With r²SCAN, we obtain for the vanadium iridium silicide V5IrSi2 (No. 5) a mass density of 8.13 g/cm3, a formation energy with respect to competing phases of 37 meV atom⁻¹, an E_coh of 5.59 eV atom⁻¹ and an electronic density of states at the Fermi level N(E_F) of 0.60 per eV per atom.